Simulation summary

gaseous YH(tBu)2, name: bis(tert-butyl)hydridoyttrium; ωB97M-V without VV10//ωB97X-D3(BJ); μ: 2.56 D
diffusion of the interstitial N along the coincidence interface of tetragonal MoSi2(110) with Ru(0001), domain matching at 7:19 surface unit cells, 4.2° twist, Ru carrying strains of 1.6% and 1.3%; PBEsol (remark: the same calculation in r2SCAN missed its lab check; an idealized interface); E_seg relative to the same defect in bulk MoSi2 (negative = bound): -2.40 eV
splitting of surface-bound SiH3N(CH3)2 into surface-bound SiH2N(CH3)2 and one hydrogen adatom on the Si termination of C54-TiSi2(111) precovered with CH3CH(CH3)O at an areal density of 4.4 nm⁻², slab area 1.36 × 10⁻¹⁴ cm² per cell; harmonic transition-state theory on rev-vdW-DF2 (remark: this method missed its lab check on clean surfaces' barriers; the surface itself rearranges; the layer rearranges into a lower form than its reference; an adsorbed state may be short-lived; it may split as it lands; the layer has a lower arrangement that the search missed; counts from the reactant's rearranged layer; the top may be too high, as its layer is in a higher form than the reactant's; the search may have missed a lower arrangement of the layer; may be too fast, as any rise to the separated fragments isn't counted); log10 of the forward rate constant in s⁻¹ at 200 °C: -6.7; log10 of the forward rate constant in s⁻¹ at 300 °C: -3.7; log10 of the forward rate constant in s⁻¹ at 400 °C: -1.6
the sublimation 1/2 V2(OiPr)8(s) → VC12H28O4(g), molecular crystal, space group P-1, 1 formula unit per primitive cell; r2SCAN-D4//rev-vdW-DF2 (remark: the same calculation in rev-vdW-DF2 missed its lab check on differences between like compounds); static sublimation energy without vibrational contributions: 115.6 kJ/mol; ΔH_sub(298 K): 111.2 kJ/mol
H loss from cyclo[CCH2CH2CHCHCHCH2CH]* to the surface, giving cyclo[CCH2CH2CCHCH2CHCH]* + H*, on Ir(100); r2SCAN+rVV10//rev-vdW-DF2 (remark: not checked against measurements); reaction energy at infinite separation of the adsorbed species: -0.55 eV
AlI/Al3Ta(110) (Al-terminated, Al precoverage 17.2 nm⁻²), slab area 1.4 × 10⁻¹⁴ cm² per cell; RPBE//rev-vdW-DF2 (remark: the same calculation in rev-vdW-DF2 missed its lab check on clean surfaces); binding energy to the surface (negative if bound): -1.46 eV
O vacancy near the interface of HfO2/SiO2 on the Si(001) substrate, 0.1 Å from the second SiO2/HfO2 interface, numbered 3, into amorphous HfO2, 2 Hf + 1 Si bonded; TASK (remark: one site in one model; a metastable level in HSE06; a lower structure may be missing; the same calculation in HSE06 missed its lab check); +2/+1 CTL with respect to the VBM of Si: 0.99 eV
amorphous In-Ga-Zn oxide (In:Ga:Zn = 4:1:1), O atom (neighbours In at 2.12 Å (which has 6 O), In at 2.15 Å (4 O), In at 2.22 Å (6 O), In at 2.33 Å (5 O); 2.38 Å from the defect) at an O vacancy (charge 0; the missing O was bonded to 4 In; nearest metals In at 1.6 Å, In at 1.9 Å, In at 2.0 Å, In at 2.7 Å and In at 3.6 Å), 1 eV broadening, energy scale calibrated to ZnO's measured peak; r2SCAN with a full core hole (remark: not checked against measurements; a learned potential made the glass); cross section at the 1st of 4 maxima in the O K-edge NEXAFS spectrum: 0.87 Mb; oxygen K-edge photoabsorption cross section at peak 2 of 4: 0.70 Mb; photoabsorption cross-section σ at the 3rd of 4 O K-edge peaks: 1.04 Mb; σ_peak (O K-edge, peak 4 of 4): 0.31 Mb
reaction H2* + Cl* → HCl* + H* on Ni/Si-terminated NiSi(010) (axes b < a < c); optB88-vdW//rev-vdW-DF2 (remark: not checked against measurements); reaction energy at infinite separation of the adsorbed species: 0.73 eV
wurtzite AlN, nitrogen–zirconium complex (N_i–Zr_Al), charge state 0; r²SCAN (remark: such values missed their lab check); initial-state N 1s core-level binding energy shift relative to the pristine crystal for an atom 1.0 Å from the defect center: 0.27 eV; initial-state N 1s core-level binding energy shift relative to the pristine crystal for an atom 1.5 Å from the defect center: 0.26 eV; initial-state N 1s core-level binding energy shift relative to the pristine crystal for an atom 2.3 Å from the defect center: -0.17 eV; initial-state N 1s core-level binding energy shift relative to the pristine crystal for an atom 2.4 Å from the defect center: 0.11 eV; initial-state N 1s core-level binding energy shift relative to the pristine crystal for an atom 2.8 Å from the defect center: -0.17 eV; initial-state ΔEB(N 1s), defective minus perfect crystal, for a single atom 3.1 Å from the defect centre (lower signed value of 2 site types there): -0.38 eV
an extra Ge atom in amorphous SiOCN with 11% H, charge +1, mean over cells' lowest sites; r²SCAN (remark: this method missed its lab check; the glass is a bond-switching model); shortest Ge–X distance (X = any atom): 2.08 Å
Sc2O3 in non-crystalline form, one Ar atom; transition-state theory on PBE0-D3(BJ) on r2SCAN+rVV10 geometries (remark: not checked against measurements; a learned potential made the glass; uncertain by an order of magnitude or more; a real film may be far more permeable; in some cells a lower path may be missing, or what the saddle joins is unconfirmed, or the top is approximate, as no saddle converged, or the gas only turns or shifts at the saddle); log10 of the permeation coefficient in mol/(m·s·Pa) (low-pressure limit, 25 °C, median of 5 cells): -96.8; log10 of the permeation coefficient in mol/(m·s·Pa) (low-pressure limit, 200 °C, median of 5 cells): -66.4; log10 of the permeation coefficient in mol/(m·s·Pa) (low-pressure limit, 400 °C, median of 5 cells): -50.9
zinc-blende InP, palladium substitutional on indium (Pd_In), M_tot = 2 μ_B at q = -1, M_tot = 1 μ_B at q = -2; HSE06 (remark: the spin is unsure); (2-/-) CTL above the VBM: 1.24 eV; (2-/-) CTL below the CBM: 0.11 eV
P6_3mc ZnO with a substitutional Nb_Zn concentration of 5.9×10²⁰ cm⁻³ (1.39% of Zn sites), periodic array of neutral dopants, undoped r2SCAN lattice, site symmetry m, no SOC; r²SCAN (remark: the same calculation in HSE06 missed its lab check; another form is close in energy, and other methods may prefer it); optical band gap widening of the undoped host with the same number of electrons in the rigid-band model: 1.353 eV; rigid-band electron optical effective mass of the undoped host at equal carrier density: 0.470 m_0; unscreened plasmon energy of the undoped host at matched electron density in the rigid-band approximation (RBA): 1.86 eV
F-decorated O vacancy near the interface of amorphous HfO2 on amorphous Al2O3, a-HfO2 side of interface 1, d = 1.9 Å; r²SCAN (remark: one site in one model; the defect moves or rebonds away from this site; a lower structure may be missing; a nearby site is lower; a lower state of another sort isn't counted; not checked against measurements); energy required to remove the F atom to a free atom, with the Fermi level at the VBM of amorphous HfO2: 2.64 eV; E_bind of F (isolated-atom reference, positive = stable against loss of the atom), EF at mid-gap of amorphous HfO2: 4.86 eV
GeSe in non-crystalline form, reaction Ge-Se + CH3OH → Ge-OCH3 + H-Se of one molecule with one Ge-Se bond, one representative reaction site, 2.4 Å bond, target Ge linked to 2 Se and 2 Ge, leaving-group Se linked to 2 Ge at 96° to that bond; r2SCAN+rVV10 (remark: a learned potential made the glass; the search may have missed a lower form); zero-point energy correction to the reaction energy (relative to the free gas and the empty glass): -0.07 eV